Calculated properties

A neutral N monovacancy (V_N) (site 2 of 6) in orthorhombic AlSc₄YN₆ [Pmm2] (48 atoms/cell) was studied in r²SCAN, where its avg. 1NN radial relaxation around the defect (+ outward, − inward) equals 0.070 Å and its displacement d_max of the most displaced host atom equals 0.163 Å.

Within r²SCAN, neutral Bi on the Ag site (Bi_Ag) (site 2 of 3) in tetragonal BiSn₃Ag₄Ba₂ [P4̄m2] (30 atoms/cell) is found to have an avg. 1NN radial relaxation around the defect (+ outward, − inward) of 0.203 Å and a displacement d_max of the most displaced host atom of 0.206 Å.

Within r²SCAN, neutral Sb on the Au site (Sb_Au) (next to 1 Ga, 4 Sb and 1 Sn) in tetragonal SnGaAu₄Sb₂ [I4/mmm] (32 atoms/cell) is found to have an avg. 1NN radial relaxation around the defect (+ outward, − inward) of 0.097 Å and a displacement d_max of the most displaced host atom of 0.136 Å.

Within r²SCAN, a neutral C monovacancy (V_C) (next to 1 Hf, 3 Nb and 2 W) in triclinic WNb₄HfC₄ [P1̄] (30 atoms/cell) is found to have an avg. 1NN radial relaxation around the defect (+ outward, − inward) of 0.032 Å and a displacement d_max of the most displaced host atom of 0.094 Å.

Within r²SCAN, a neutral Ti monovacancy (V_Ti) (site 2 of 3) in hexagonal Co₃Ti₇ [P6₃mc] (40 atoms/cell) is found to have an avg. 1NN radial relaxation around the defect (+ outward, − inward) of -0.987 Å and a displacement d_max of the most displaced host atom of 1.226 Å.

Neutral As on the Al site (As_Al) in trigonal AlIn₃As₄ [P3m1] (32 atoms/cell) was studied in r²SCAN, where its avg. 1NN radial relaxation around the defect (+ outward, − inward) equals 0.103 Å and its displacement d_max of the most displaced host atom equals 0.149 Å.

Neutral Cu on the Sb site (Cu_Sb) (8-fold site) in tetragonal CuDySb₂ [P4/nmm] (32 atoms/cell) was studied in GGA-PBEsol, where its avg. 1NN radial relaxation around the defect (+ outward, − inward) equals -0.084 Å and its displacement d_max of the most displaced host atom equals 0.217 Å.

Neutral Se on the Sn site (Se_Sn) in trigonal Sn₂HfSe₆ [P3̄m1] (36 atoms/cell) was studied in r2SCAN+D3(BJ), where its avg. 1NN radial relaxation around the defect (+ outward, − inward) equals -0.020 Å and its displacement d_max of the most displaced host atom equals 0.022 Å.

A neutral Pb monovacancy (V_Pb) (site 1 of 3) in orthorhombic SnPb₃SSe₃ [Pmm2] (32 atoms/cell) was studied in r²SCAN, where its avg. 1NN radial relaxation around the defect (+ outward, − inward) equals 0.107 Å and its displacement d_max of the most displaced host atom equals 0.347 Å.

Within r2SCAN+D3(BJ), neutral Se on the Te site (Se_Te) in trigonal Zr₃SSe₄Te [P3m1] (36 atoms/cell) is found to have an avg. 1NN radial relaxation around the defect (+ outward, − inward) of -0.044 Å and a displacement d_max of the most displaced host atom of 0.045 Å.

Within r²SCAN, neutral Fe on the Ni site (Fe_Ni) in monoclinic NiCoFe₂ [Cm] (36 atoms/cell) is found to have an avg. 1NN radial relaxation around the defect (+ outward, − inward) of 0.019 Å and a displacement d_max of the most displaced host atom of 0.081 Å.

A neutral La vacancy in LaAuS2 [Pbcm] (32-atom cell) was studied in r²SCAN, where its avg. 1NN radial relaxation around the defect (+ outward, − inward) equals -0.076 Å and its displacement d_max of the most displaced host atom equals 0.434 Å.